Pb5ZnS5Te (space group Cm) was studied in r²SCAN (remark: without LO-TO splitting), where its highest zone-center phonon frequency equals 312 cm⁻¹.
LiZnAsO4 (space group I-4, tetragonal) was studied in r²SCAN (remark: without LO-TO splitting), where its highest zone-center phonon frequency equals 817 cm⁻¹.
Within r²SCAN, ZnAl2GeN4 (space group Pm, monoclinic) (remark: without LO-TO splitting) is found to have a highest zone-center phonon frequency of 823 cm⁻¹.
TlIrTe2 (space group P-3m1, trigonal) was studied in HSE06 (remark: without LO-TO splitting), where its highest zone-center phonon frequency equals 186 cm⁻¹.
TlHF2 (space group R-3m, rhombohedral) was studied in r²SCAN (remark: without LO-TO splitting), where its highest zone-center phonon frequency equals 1209 cm⁻¹.
ordered Cs0.25K0.75Cl (space group Cmmm, orthorhombic) (+4.5% equibiaxial strain in (010)) was studied in HSE06 (remark: without LO-TO splitting), where its highest zone-center phonon frequency equals 159 cm⁻¹.
Within r²SCAN, Ti4In3 (space group P6/mmm, hexagonal) (remark: without LO-TO splitting) is found to have a highest zone-center phonon frequency of 289 cm⁻¹.
LiGaSSe (space group I212121, orthorhombic) (-1% equibiaxial strain in (010)) was studied in r²SCAN (remark: without LO-TO splitting), where its highest zone-center phonon frequency equals 369 cm⁻¹.
Within PBEsol, RuNiRh (space group I4mm, tetragonal) (remark: without LO-TO splitting) is found to have a highest zone-center phonon frequency of 261 cm⁻¹.
TiMo2 (space group Cmcm, orthorhombic) was studied in SevenNet-0 (machine-learned potential) (remark: without LO-TO splitting), where its highest zone-center phonon frequency equals 235 cm⁻¹.
Within PBEsol, BaYCuSe3 (space group Cmcm, orthorhombic) (-2% equibiaxial strain in (001)) (remark: without LO-TO splitting) is found to have a highest zone-center phonon frequency of 210 cm⁻¹.
GaAl2BN4 (space group I-42m, tetragonal) ((001) biaxial strain, ε_∥ = -3%, ε_⊥ = 0) was studied in PBEsol (remark: without LO-TO splitting), where its highest zone-center phonon frequency equals 886 cm⁻¹.
Within r²SCAN, InAl7N5AsP2 (space group Pm, monoclinic) (+2% strain along the [010] axis, no transverse cell relaxation) (remark: without LO-TO splitting) is found to have a highest zone-center phonon frequency of 715 cm⁻¹.
ZrRhPdAu (space group Pmmm, orthorhombic) was studied in HSE06 (remark: without LO-TO splitting), where its highest zone-center phonon frequency equals 197 cm⁻¹.
Within MACE-MPA-0 (machine-learned potential), Mg4P6N12S (space group I-43m) (remark: without LO-TO splitting) is found to have a highest zone-center phonon frequency of 1147 cm⁻¹.
Within PET-OMat-S (machine-learned potential), Hf3B4 (space group Immm, orthorhombic) (remark: without LO-TO splitting) is found to have a highest zone-center phonon frequency of 704 cm⁻¹.